DFT results

crystal; space group; system; theory; remark; result
tetragonal PdIn₂; I4/mcm; ε_biax = +0.8% in the (100) plane; MACE-MPA-0 (machine-learned potential); -; volume 21.3 Å³ per atom
cubic Fe₇Pd; Im3̄m; -; PET-OMat-S (machine-learned potential); without LO-TO splitting; highest zone-center phonon frequency 306 cm⁻¹
tetragonal silver gallium telluride; I4̄2d; applied [100]–[001] shear of +3.6%; DFT-PBEsol; -; lowest optical phonon at the zone centre (negative if imaginary) 30.89 cm⁻¹
orthorhombic Ga₂Al₃N₅; Imm2; -; DFT-PBEsol; -; "longitudinal speed of sound in a polycrystal 8.834 km/s; transverse speed of sound in a polycrystal 5.037 km/s; elastic Debye temperature 753.0 K"
orthorhombic In₄NAs₃; Pmm2; -; MS1; -; calculated band gap 0.00 eV
Pt7Ni2; P-31m; at 2.5 GPa; DFT-PBEsol; -; volume 14.1 Å³ per atom
orthorhombic Ga₃AlAs₂Sb₂; Pmm2; (100) plane strained biaxially by +1.6%, remaining dimensions unchanged; DFT-PBEsol; -; "energy relative to the unstrained cell 5.296 meV/atom; mean in-plane stress, positive in tension 1.973 GPa"
rhombohedral MgCrCl₆; R3̄; -; MACE-MPA-0 (machine-learned potential); -; lowest optical phonon at the zone centre (negative if imaginary) 78.92 cm⁻¹
RbLi2Sb; R-3m; -; MACE-MPA-0+D3(BJ) (machine-learned potential); -; "elastic constant C44 7.75 GPa; Poisson's ratio (Hill average) 0.224"
orthorhombic Ni₂InSn; Cmcm; -; DFT-PBEsol; without LO-TO splitting; highest zone-center phonon frequency 209 cm⁻¹
orthorhombic RbNa₂H₃; Immm; uniaxial [001] strain of +0.75%; DFT-r2SCAN; -; "energy relative to the unstrained cell 0.103 meV/atom; uniaxial stress, positive in tension 0.235 GPa"
triclinic NbV₃O₁₀; P1; -; DFT-PBEsol; -; mean electron effective mass 1.02 electron masses